DFT results

Mg8Pd (I4/mmm), (101) surface, terminated by 3 Mg over Mg2Pd by r2SCAN meta-GGA -> directionally averaged tensile surface stress 1.3 N/m
Bi3Sn (R-3m), (11-20) surface, terminated by half a plane of SnBi over 2 Bi by r²SCAN+rVV10 -> directionally averaged tensile surface stress 0.7 N/m
AlMn4Zr (F-43m), (110) surface, terminated by 2 Mn over ZrMn2Al by r2SCAN meta-GGA -> work function Φ 3.77 eV
C (carbon) (Fd-3m), aluminum on a lattice site complexed with boron on a lattice site by HSE06 hybrid DFT -> pairing energy (Al_C⁺¹ + B_C⁻¹ + h⁺ ⇌ (Al_C–B_C)⁺¹, energy cost of separating the pair) 2.32 eV, pairing energy (Al_C⁺¹ + B_C⁻¹ ⇌ (Al_C–B_C)⁰, energy cost of separating the pair) 2.27 eV, pairing energy (Al_C⁰ + B_C⁻¹ ⇌ (Al_C–B_C)⁻¹, energy cost of separating the pair) 0.13 eV, pairing energy (Al_C⁻¹ + B_C⁻¹ ⇌ (Al_C–B_C)⁻², energy cost of separating the pair) -3.09 eV
As4BeGe2Zn (I-4), oxygen substituting for arsenic by r²SCAN with HSE06 band edges -> ε(0/-1) − Ev 0.40 eV, Ec − ε(0/-1) 0.90 eV
tetragonal SiS2 (I-42d), (112) surface, ending in half a plane of S over Si, from the bulk band edges by HSE06 hybrid DFT -> valence band maximum below the vacuum level 7.33 eV
LiHSO4 (P21/c), (100) surface, ending in H over O and S, from the bulk band edges by HSE06 hybrid DFT -> valence band maximum below the vacuum level 8.30 eV
wurtzite beryllium oxide, boron substituting for beryllium complexed with a beryllium monovacancy by HSE06 hybrid DFT (remark: some electrons of B_Be–v_Be(-5) may be the host's own; B_Be–v_Be(-5) may not be converged; B_Be(-4) can rearrange into a lower defect; B_Be(-4) may not be converged) -> pairing energy (n-type limit, EF = Ec, energy cost of separating the pair) -2.84 eV
bulk 2H-tungsten diselenide, Na_i diffusion, +1 charge state by RPA+ on r²SCAN's orbitals (remark: r2SCAN's barrier changed by -0.11 eV from the smaller supercell to the larger, so it may not be converged in the cell's size; this method missed its lab check) -> activation energy for migration in the (0 0 1) plane 1.19 eV
KH (Fm-3m), (210) surface, ending in KH over KH, from the bulk band edges by HSE06 hybrid DFT -> EA 0.07 eV
BaNb8O14 (Pbam), (110) surface, ending in Ba2O2 over Nb by r2SCAN meta-GGA -> work function Φ 2.65 eV
B4MnW3 (Pmm2), (100) surface, terminated by WMnB2 over W2B2 by r2SCAN meta-GGA -> work function Φ 4.43 eV